Simulation summary

compound	case	theory	remark	emission peak if radiative (electron capture at charge +1) [eV]
rhombohedral TiBaO3	Pd_Ba	r2SCAN with HSE06 band edges	a charge may not be stable; such peaks were too low in GaN	1.69